First-principles data

Compound, Symmetry, System, Method, Remark, Result
the aqueous cleavage of the Si-N bond of SiCl(OH)2-NHSiH3 (a cluster model of nitride with leftover Cl) by HF2⁻, -, "3 further explicit waters, etchant at 1 mol/L, associative path", LC-ωPBE-D3(BJ)/SMD//B3LYP-D4, this method missed its lab check, Gibbs energy change ΔG for forming the prereaction complex from the separated reactants at 25 °C 9.4 kJ mol⁻¹; Gibbs energy of the addition intermediate at 25 °C measured from the isolated reactants -0.4 kJ mol⁻¹; ΔG‡(TS2) with respect to the separated reactants for Si–N bond scission at 25 °C 6.9 kJ mol⁻¹; ΔG(separated reactants → product complex) at 25 °C -36.4 kJ mol⁻¹
the reaction Si2H6* → SiH3SiH2* + H* on Ir(211) precovered with 1.6 hfac per nm², -, "1.82 nm² cell, hfac: hexafluoroacetylacetonate", harmonic transition-state theory on rev-vdW-DF2, this method missed its lab check on clean surfaces' barriers; it may split as it lands, "log10(k1/s⁻¹), forward step, T = 200 °C 9.2; log10(k1/s⁻¹), forward step, T = 300 °C 9.5; log10(k1/s⁻¹), forward step, T = 400 °C 9.7"
monoclinic HfO₂, No. 14, "Ti_Hf-Ca_Hf, charge -1, spin 1/2, about C1 symmetry, nucleus: Ti with 6 O at 1.84 to 2.16 Å, part of the defect, 2.78 Å from the atom with the most spin", DD-PBE0 on HSE06 geometries, transition-metal guests' couplings missed their lab check; this charge is never the stable one, A_iso(⁴⁷Ti) 2.06 MHz; dipolar hyperfine constant T for ⁴⁷Ti (A∥ = a_iso + 2T) 0.10 MHz
B-Nb₂O₅, No. 15, Cd_Nb, r2SCAN with HSE06 band edges, -, highest thermodynamically stable charge state 3 e; lowest stable charge state -3 e
otherwise H-terminated Si(110), -, "reaction Br* + H* → HBr(g) (recombinative desorption) at two top atoms that face each other across a trough (Si-Br and Si-H), 1.25 nm² cell", RPBE//r2SCAN+rVV10, not checked against measurements, energy of reaction to the separated products 2.62 eV; reaction energy with products still adsorbed 2.62 eV; energy cost of desorbing the gaseous product from the surface 0.00 eV
beta-Ga2O3, C2/m, "Li on Ga's site next to Zr on Ga's site, charge 0, spin 1/2, on the Ga site with 4 O at a mean 1.84 Å and the Ga site with 6 O at a mean 2.00 Å, about C1 symmetry, nucleus: Li with 4 O at 1.86 to 1.94 Å, part of the defect, 1.94 Å from the atom with the most spin", PBEsol on HSE06 geometries, -, ⁷Li isotropic hyperfine coupling constant -2.22 MHz; axial component b of the ⁷Li hyperfine tensor (A∥ = A_iso + 2b) 2.09 MHz; quadrupole coupling constant χ(⁷Li) -0.11 MHz; integrated spin magnetization in the atom's Voronoi volume -0.003 electrons
aqueous [WCl2(OH)2(H2O)2], -, "octahedral, triplet", B3LYP-D4/C-PCM with no outer waters, -, W–Cl bond distance 2.436 angstrom; bond length R(W–OH) 1.924 angstrom; W–O(H2O) bond length 2.196 angstrom
bare (111)-oriented Rh, -, "band of the bend of CH bonded to two C and Co (mixed with the C-C stretch of CH bonded to two C and Co; the 4th highest in wavenumber of 6 such; 2 modes per cell) at the reacting site after the step CoCp(CO)2 → Co(C5H5)(CO)* + CO*, 1.0 nm² cell", r2SCAN+rVV10, not checked against measurements; the product may have lower forms, IR intensity per cell with the field normal to the surface 0.5 km/mol
polar orthorhombic (Pca21) HfO2 with N on 1.56% of the anion sites and F on 1.56% of the anion sites, -, "stress-free, Hf32O62NF cell, uniform polarization reversal with the polar and spacer layers swapping roles", DFT-LDA, not checked against measurements, "reaction energy of polarization switching, E_final − E_initial, without dopant rearrangement 27.5 meV per formula unit; Ps = ΔP/2 along the c axis 55.9 μC cm⁻²"
amorphous phase of In-Ga-Zn-O with 1:2:1 cation stoichiometry, -, "O atom (bonded to 1 In and 2 Ga; 3.23 Å from the defect) at interstitial H (charge +1; as a hydroxyl; nearest metals Zn at 2.4 Å, Ga at 2.5 Å, In at 2.7 Å, Zn at 2.8 Å and Zn at 2.9 Å)", LAK on r2SCAN geometries, such values missed their lab check; a learned potential made the glass, electric quadrupole coupling constant C_Q of the O-17 nucleus 4.44 MHz
alpha-quartz O₂Si, No. 154, "Hf_Si-Al_Si, charge 0, C1 symmetry", PBEsol at r2SCAN's lattice, -, mean separation of the defect's aluminum atom from 4 neighbouring oxygen atoms 1.741 angstrom
amorphous In-Ga-Zn oxide (In:Ga:Zn = 1:1:4), -, "Zn atom (bonded to 4 O; 3.80 Å from the defect) at an O vacancy holding one H (charge +1; as H on metal; the missing O was bonded to 1 In, 1 Ga and 2 Zn; nearest metals Ga at 1.8 Å, Zn at 2.0 Å, In at 2.5 Å, Zn at 2.6 Å and Ga at 3.2 Å)", HSE06 on r2SCAN geometries, "such values missed their lab check; a learned potential made the glass; the sign means little, as η is near 1", C_Q (e²qQ/h) of ⁶⁷Zn 15.5 MHz